| Crystal | Case | Theory | Remark | log10 of the forward rate constant in s⁻¹ at 200 °C | log10 of the forward rate constant in s⁻¹ at 300 °C | log10 of the forward rate constant in s⁻¹ at 400 °C | log10 of the backward rate constant in site⁻¹ s⁻¹ at 300 °C and unit coverages |
|---|---|---|---|---|---|---|---|
| dissociation of adsorbed H2O into adsorbed OH and H on Rh(211) at an EtCp precoverage of 1.7 nm⁻² | 1.78 nm² cell | harmonic transition-state theory on rev-vdW-DF2 | this method missed its lab check on clean surfaces' barriers | 6.9 | 7.9 | 8.6 | 3.8 |